First-principles data

ZnSbBr₄ in No. 112 / r²SCAN+rVV10 / least plasma energy over polarisations 0.25 eV / share of sunlight that a flat surface absorbs 68 % / plasmonic quality −ε1/ε2 at 633 nm 0.00 / reflectance at 633 nm 31 %
tantalum tetratelluride in No. 124 / r²SCAN+rVV10 / least plasma energy over polarisations 2.01 eV / share of sunlight that a flat surface absorbs 56 % / plasmonic quality −ε1/ε2 at 633 nm 0.00 / reflectance at 633 nm 44 % / transmittance of daylight through a film 10 nm thick 26 % / contrast of the reflectance between polarisations at 633 nm 18 points
NdAgSb₂ in No. 129, wavelength: 633, thickness: 10 / r²SCAN+rVV10 / least plasma energy over polarisations 1.67 eV / ratio of the second-greatest to the greatest of the three principal plasma energies 1 / reflectance at 633 nm 46 % / plasmonic quality −ε1/ε2 at 633 nm 0.00 / lightness L* 73 / redness a* 1
BaCuAg in P-6m2, wavelength: 633, thickness: 10 / r2SCAN / least plasma energy over polarisations 3.37 eV / reflectance at 633 nm 57 % / plasmonic quality −ε1/ε2 at 633 nm 0.54 / lightness L* 78 / redness a* 2 / yellowness b* 8
NaInO in No. 63 / r2SCAN / least plasma energy over polarisations 1.26 eV / share of sunlight that a flat surface absorbs 65 % / transmittance of daylight through a film 200 nm thick 10 % / ratio of the second-greatest to the greatest of the three principal plasma energies 0.35
AgPd₂Te₃Se₃ in No. 146, wavelength: 633, thickness: 10 / r2SCAN / least plasma energy over polarisations 4.60 eV / ratio of the second-greatest to the greatest of the three principal plasma energies 0.98 / reflectance at 633 nm 78 % / plasmonic quality −ε1/ε2 at 633 nm 0.97 / lightness L* 91 / redness a* -1
Tl₃O₂ in No. 164, wavelength: 633, thickness: 10 / r2SCAN / least plasma energy over polarisations 3.01 eV / reflectance at 633 nm 32 % / plasmonic quality −ε1/ε2 at 633 nm 0.00 / lightness L* 63 / redness a* 0.00 / yellowness b* -3
Li₂MgSn₂ in No. 139, wavelength: 300, thickness: 10 / PBE / least plasma energy over polarisations 2.96 eV / reflectance at 300 nm 74 % / plasmonic quality −ε1/ε2 at 300 nm 1.49 / lightness L* 87 / redness a* 2 / yellowness b* 13
LiGaAl in No. 63, wavelength: 250, thickness: 10 / PBE / least plasma energy over polarisations 7.08 eV / reflectance at 250 nm 84 % / plasmonic quality −ε1/ε2 at 250 nm 3.59 / lightness L* 89 / redness a* -2 / yellowness b* -5
Y₂Tl₃O₂ in No. 139, wavelength: 633, thickness: 10 / r²SCAN+rVV10 / least plasma energy over polarisations 0.67 eV / reflectance at 633 nm 67 % / plasmonic quality −ε1/ε2 at 633 nm 0.04 / lightness L* 82 / redness a* 6 / yellowness b* 4
Rh₅CdZnIn₃₇ in No. 75, wavelength: 633, thickness: 10 / r2SCAN / least plasma energy over polarisations 2.39 eV / ratio of the second-greatest to the greatest of the three principal plasma energies 1 / reflectance at 633 nm 71 % / plasmonic quality −ε1/ε2 at 633 nm 0.63 / lightness L* 87 / redness a* 0.00
HgNb3S6 in P-6m2, wavelength: 555, thickness: 200 / r2SCAN / least plasma energy over polarisations 0.55 eV / ratio of the second-greatest to the greatest of the three principal plasma energies 0.90 / reflectance at 555 nm 27 % / plasmonic quality −ε1/ε2 at 555 nm 0.00 / lightness L* 60 / redness a* 8
2Ha-tantalum diselenide / r2SCAN / least plasma energy over polarisations 1.35 eV / share of sunlight that a flat surface absorbs 69 % / plasmonic quality −ε1/ε2 at 1550 nm 1.46 / reflectance at 1550 nm 76 % / contrast of the reflectance between polarisations at 1550 nm 13 points / ratio of the second-greatest to the greatest of the three principal plasma energies 1
HfTaPb₅Te in No. 129, wavelength: 633, thickness: 10 / r²SCAN+rVV10 / least plasma energy over polarisations 1.48 eV / reflectance at 633 nm 61 % / plasmonic quality −ε1/ε2 at 633 nm 0.15 / lightness L* 84 / redness a* -1 / yellowness b* -1
LiNiSb in P63/mmc, wavelength: 633, thickness: 10 / PBEsol / least plasma energy over polarisations 4.86 eV / reflectance at 633 nm 56 % / plasmonic quality −ε1/ε2 at 633 nm 0.50 / lightness L* 76 / redness a* 0.00 / yellowness b* 18
MgRh4Ir4 in I4/mmm, wavelength: 633, thickness: 10 / PBEsol / least plasma energy over polarisations 3.30 eV / ratio of the second-greatest to the greatest of the three principal plasma energies 0.77 / reflectance at 633 nm 75 % / plasmonic quality −ε1/ε2 at 633 nm 0.68 / lightness L* 88 / redness a* 1
CaCuSb₂ in No. 129, wavelength: 633, thickness: 10 / PBEsol / least plasma energy over polarisations 3.04 eV / width of the clear window above the lowest plasmon 0.00 eV / reflectance at 633 nm 58 % / plasmonic quality −ε1/ε2 at 633 nm 0.83 / lightness L* 68 / redness a* 24
PtBr₂F in No. 71 / r2SCAN / least plasma energy over polarisations 1.53 eV / share of sunlight that a flat surface absorbs 55 % / plasmonic quality −ε1/ε2 at 1550 nm 3.05 / reflectance at 1550 nm 40 % / contrast of the reflectance between polarisations at 1550 nm 82 points
BaCaCd in No. 107, wavelength: 532, thickness: 10 / PBEsol / least plasma energy over polarisations 3.28 eV / reflectance at 532 nm 59 % / plasmonic quality −ε1/ε2 at 532 nm 0.77 / lightness L* 81 / redness a* 1 / yellowness b* 6
CaIn₂Te in No. 139, wavelength: 633, thickness: 10 / PBEsol / least plasma energy over polarisations 4.90 eV / reflectance at 633 nm 60 % / plasmonic quality −ε1/ε2 at 633 nm 0.23 / lightness L* 77 / redness a* 5 / yellowness b* 14
Ba4Mo8N17 in P312, wavelength: 555, thickness: 200 / PBEsol / least plasma energy over polarisations 0.25 eV / ratio of the second-greatest to the greatest of the three principal plasma energies 1 / reflectance at 555 nm 29 % / plasmonic quality −ε1/ε2 at 555 nm 0.00 / lightness L* 60 / redness a* -7
CaCuGe in No. 187 / r2SCAN / least plasma energy over polarisations 4.50 eV / share of sunlight that a flat surface absorbs 41 % / plasmonic quality −ε1/ε2 at 250 nm 0.23 / reflectance at 250 nm 41 % / transmittance of daylight through a film 10 nm thick 28 %